## MoO2I2 adsorbed on the Si-terminated (10-11) surface of hexagonal MoSi2
rev-vdW-DF2 results
longest Mo-O bond length in the adsorbate: 1.97 angstrom

## the reaction Mo((CH3)3CN)2(N(CH3)2)(NH)* + H* → Mo((CH3)3CN)2(NH)* + HN(CH3)2* on Mo/N-terminated β-Mo2N(001)
r2SCAN+rVV10//rev-vdW-DF2 results
remark: this method puts whole depositions too far uphill; the program warned about an electronic state
reaction energy at infinite separation of the adsorbed species: 0.38 eV

## the gas-phase dissociative electron attachment e⁻ + AsH(SiH3) → As(SiH3)⁻ + H
CCSD(T)//ωB97X-D3(BJ) results
remark: not checked against measurements
thermochemical threshold at 0 K: 1.32 eV

## F at 7.7 atoms per nm² sandwiched by FeB-type TiSi(010) on either side, bottom-up layer sequence, 0° between close-packed rows
DFT-r2SCAN results
remark: this method missed its lab check; an idealized interface; it has moments that may be an artifact
W_sep at the weakest cut: 1.28 J m⁻²

## cleavage of the Ge–H bond in the SiGe cluster model Ge(SiH3)2(OH)-H by aqueous F⁻, plus 3 explicit H2O, etchant conc. 1 M, proceeding associatively
ωB97M-V/SMD//B3LYP-D4 results
remark: this method missed its lab check; ωB97M-V's barriers for Ge and SiGe are far above those from measured etch rates
gas-phase electronic contribution to ΔG‡ at 25 °C: 10.6 kJ mol⁻¹
solvation contribution to the Gibbs free energy of activation (implicit solvent, 25 °C): 75.6 kJ mol⁻¹
ΔZPE‡ at 25 °C: -1.3 kJ mol⁻¹
thermal enthalpy contribution to ΔG‡ at 25 °C: -4.3 kJ mol⁻¹
ΔG‡ − ΔH‡ at 25 °C (entropic term, −TΔS‡): 64.5 kJ mol⁻¹

## amorphous In-Ga-Zn oxide (In:Ga:Zn = 4:1:1), O atom (bonded to 2 In, 1 Ga and 1 Zn at 1.88 to 2.35 Å), defect-free, quenched sample 3
DFT-r2SCAN results
remark: such values missed their lab check; a learned potential made the glass
C_Q(¹⁷O): 4.68 MHz
EFG asymmetry parameter η: 0.74

## decomposition of adsorbed CH2C(CH)OH to adsorbed CH2COH and adsorbed CH on the Ir(111) surface
rev-vdW-DF2 results
remark: not checked against measurements
reaction energy at infinite separation of the adsorbed species: -0.49 eV

## hydrogen loss from EtCp on Ru(0001) (EtCp_ad → cyclo[C(CHCH3)CHCHCHCH]_ad + H_ad)
rev-vdW-DF2 results
remark: not checked against measurements
reaction energy at infinite separation of the adsorbed species: -0.63 eV